DFT results

Compound & Functional & Result \\
\hline
oxygen on Pd(111) at +0.6% strain & HSE06 (our DFT code, free layers: 2, k points: 12, layers: 4) & adsorption energy of oxygen at a coverage of 1/4 ML -1.39 eV; differential adsorption energy of oxygen on going from 1/4 to 1/2 monolayer -0.53 eV; adsorbate-induced work function change at 1/4 ML 0.66 eV \\
oxygen on Re(0001) at -1% strain & r²SCAN (VASP, free layers: 3, k points: 12, layers: 6, spin orbit: False) & adsorption energy of oxygen at a coverage of 1/4 ML -3.73 eV; vertical vibrational frequency of oxygen at a coverage of 1/4 monolayer 562 cm⁻¹ \\
oxygen on Ni(111) at +5% strain & BEEF-vdW (Quantum ESPRESSO, free layers: 2, k points: 12, layers: 4) & adsorption energy of oxygen at a coverage of 1/4 ML -2.41 eV \\
oxygen on a monolayer of Pt on Ir(111) at +2% strain & the mean of r²SCAN and BEEF-vdW & adsorption energy of oxygen at a coverage of 1/4 ML -0.79 eV; differential adsorption energy of oxygen on going from 1/4 to 1/2 monolayer -0.34 eV; incremental adsorption energy of O from 1/2 to 1 ML coverage 0.69 eV; adsorbate-induced work function change at 1/4 ML 0.39 eV; vertical vibrational frequency of oxygen at a coverage of 1/4 monolayer 446 cm⁻¹; swap energy of the two topmost layers of the oxygen-covered surface -0.038 eV atom⁻¹ \\
oxygen on Co(0001) at +1% strain & BEEF-vdW (VASP, free layers: 2, k points: 12, layers: 4) & adsorption energy of oxygen at a coverage of 1/4 ML -2.49 eV; adsorbate-induced work function change at 1/4 ML 0.76 eV \\
O adlayer on a monolayer Co film on Cu(111) under an imposed strain of +3% & RPA (VASP, k points: 16) & adsorption energy of oxygen at a coverage of 1/4 ML -2.64 eV \\
oxygen on a monolayer of Ir on Pt on Os(0001) & HSE06 (our DFT code, free layers: 2, k points: 12, layers: 4) & adsorption energy of oxygen at a coverage of 1/4 ML -2.29 eV; adsorbate-induced work function change at 1/4 ML 0.27 eV \\